Computed values

YSeS (Immm) was studied in DFT (r2SCAN), where its electron mass (along b) equals 0.095 m_e, its electron mass (along a) equals 7.8 m_e and its electron mass (along c) equals 21 m_e.
Within DFT (r2SCAN), LaEuAl3O7 (P21) is found to have an electron mass (at 4° from [101]) of 0.50 m_e, an electron mass (along b) of 0.51 m_e and an electron mass (at 27° from [10−1]) of 0.54 m_e.
Within r²SCAN+rVV10, C20H36N4O10 (No. 2) is found to have an electron mass (along b) of 3.4 m_e and an electron mass (at 8° from the normal to the bc plane) of 13 m_e.
C8N4S3 (No. 14) was studied in r²SCAN+rVV10, where its electron mass (along b) equals 3.1 m_e, its electron mass (at 15° from c) equals 5.3 m_e and its electron mass (at 15° from the normal to the bc plane) equals 29 m_e.
Sc(NO3)2(OH)·3H2O (No. 2) was studied in r²SCAN+rVV10, where its electron mass (at 13° from [1−11]) equals 2.4 m_e, its electron mass (at 13° from [11−1]) equals 3.1 m_e and its electron mass (at 12° from [1−1−1]) equals 14 m_e.
Within r²SCAN+rVV10, Ag2SeBr8 (No. 2) is found to have an electron mass (at 13° from [11−1]) of 0.33 m_e, an electron mass (at 18° from [1−1−1]) of 1.9 m_e and an electron mass (at 8° from [101]) of 3.5 m_e.
BiAs3S6 (No. 11) was studied in r²SCAN+rVV10, where its electron mass (along b) equals 0.19 m_e, its electron mass (at 4° from the normal to the bc plane) equals 0.66 m_e and its electron mass (at 4° from c) equals 3.4 m_e.
Within DFT (r2SCAN), Cs2RbSmF6 (No. 14) is found to have an electron mass (at 9° from the normal to the ab plane) of 0.49 m_e, an electron mass (along b) of 0.50 m_e and an electron mass (at 9° from a) of 0.51 m_e.
C19H14F3OP (No. 2) was studied in r²SCAN+rVV10, where its electron mass (at 24° from a) equals 3.5 m_e, its electron mass (at 26° from the normal to the ac plane) equals 14 m_e and its electron mass (at 14° from c) equals 32 m_e.
Mn2GeTe2F2 (P-4m2) was studied in DFT (r2SCAN), where its electron mass (in the ab plane) equals 0.83 m_e and its electron mass (along c) equals 2.7 m_e.
RbC4O2N2H3S (No. 12) was studied in DFT (r2SCAN), where its electron mass (at 10° from c) equals 1.2 m_e, its electron mass (at 10° from the normal to the bc plane) equals 6.6 m_e and its electron mass (along b) equals 28 m_e.
Within r²SCAN+rVV10, C10H16CuIN4S2 (No. 15) is found to have an electron mass (along b) of 1.2 m_e, an electron mass (at 9° from the normal to the bc plane) of 10 m_e and an electron mass (at 9° from c) of 43 m_e.
Within r²SCAN+rVV10, C10H8BrN3O2 (No. 2) is found to have an electron mass (at 9° from [1−10]) of 3.3 m_e and an electron mass (at 11° from [110]) of 32 m_e.
MgNiSnO(PO4)2 (No. 62) was studied in r²SCAN+U, where its electron mass (along b) equals 0.43 m_e, its electron mass (along a) equals 0.56 m_e and its electron mass (along c) equals 0.61 m_e.
Within DFT (r2SCAN), ordered HfPtSn0.5Ge0.5 (No. 6) is found to have an electron mass (along b) of 0.86 m_e, an electron mass (at 3° from [10−1]) of 0.88 m_e and an electron mass (at 3° from [101]) of 0.91 m_e.
Within r²SCAN+rVV10, C6H3ClN2O5 (No. 4) is found to have an electron mass (along a) of 1.9 m_e, an electron mass (along b) of 8.6 m_e and an electron mass (normal to the ab plane) of 27 m_e.
Within DFT (r2SCAN), BaCa2WN4 (No. 61) is found to have an electron mass (along a) of 0.99 m_e, an electron mass (along c) of 2.0 m_e and an electron mass (along b) of 8.9 m_e.
Ag3SbS4 (No. 121) was studied in DFT (r2SCAN), where its electron mass (in the ab plane) equals 0.14 m_e and its electron mass (along c) equals 0.14 m_e.
KCaTiBr6 (No. 15) was studied in r²SCAN+U+rVV10, where its electron mass (along a) equals 9.3 m_e and its electron mass (along b) equals 25 m_e.
Within r²SCAN+rVV10, C14H18Cl2N2O2 (No. 2) is found to have an electron mass (at 17° from [110]) of 1.7 m_e, an electron mass (at 20° from a) of 2.5 m_e and an electron mass (normal to the ab plane) of 48 m_e.
GeO2 (I-4m2) was studied in DFT (r2SCAN), where its electron mass (in the ab plane) equals 0.52 m_e and its electron mass (along c) equals 0.53 m_e.
KMoSbO5 (No. 14) was studied in DFT (r2SCAN), where its electron mass (along b) equals 1.9 m_e and its electron mass (along c) equals 5.6 m_e.
Within DFT (r2SCAN), Na3Ti2VSe6 (No. 12) is found to have an electron mass (along a) of 0.93 m_e and an electron mass (along b) of 1.7 m_e.
Within r²SCAN+rVV10, C14H9IN2 (No. 2) is found to have an electron mass (along a) of 2.4 m_e, an electron mass (at 18° from the normal to the ac plane) of 14 m_e and an electron mass (at 18° from c) of 30 m_e.